DFT results

crystal  symmetry  case  theory  remark  result
KSbBr₄  C2/m  -  DD-r2SCANH  -  calculated band gap 3.00 eV
Fe₂CuPdTe₈  C2/m  -  r2SCAN  -  net moment 0.20 μB per atom
In3Al2P3As2  R3m  -  r2SCAN  -  mean electron mass 0.10 electron masses
KHgBr₃  Pm-3m  -  PET-MAD-S 1.6 (machine-learned potential)  -  volume 34.1 Å³ per atom
NbAg2  P6/mmm  on the lattice of NbCu2  HSE06  -  elastic constant C13 211.3 GPa; elastic constant C33 772.0 GPa; elastic constant C44 93.17 GPa; Poisson's ratio (Hill average) 0.333; longitudinal speed of sound in a polycrystal 6.970 km/s; transverse speed of sound in a polycrystal 3.486 km/s
TcPt₃O₆  Cmmm  -3% (010) biaxial strain  PBEsol  -  volume 10.9 Å³ per atom
Sn₄Cd₂STe₅  P3m1  -  HSE06  doubtful: it includes the strain energy of another functional's geometry  energy of formation -0.30 eV per atom
Ni5Ag2Sb  I4/mmm  -  PBEsol  -  bulk modulus 176 GPa
Hf₃TiC₂S₂  P-3m1  -  LDA  -  density of states within about 0.4 eV of the Fermi level 0.223 states/eV per atom
PdAuSn2  P-3m1  at 2 GPa  LDA  -  volume 20.0 Å³ per atom
Rb₃NaAu₂Bi₂  Pm  -  PBEsol  -  volume 35.2 Å³ per atom
Sr2CoCuP2  P-6m2  -  r2SCAN  -  elastic constant C33 120.6 GPa; elastic constant C44 40.39 GPa; Poisson's ratio (Hill average) 0.263; longitudinal speed of sound in a polycrystal 5.335 km/s; transverse speed of sound in a polycrystal 3.027 km/s; elastic Debye temperature 368.5 K
Rb₄ZrTiP₄  I222  -  r2SCAN  -  energy of formation -0.84 eV per atom
W₃Pb  Pm-3n  with the lattice vectors of W₃Ge  r2SCAN  -  bulk modulus 409 GPa
ZrGaNi₆  P4/mmm  -  HSE06  -  bulk modulus 188 GPa
PdPt2AsTe  P21/m  -  PBEsol  -  volume 18.8 Å³ per atom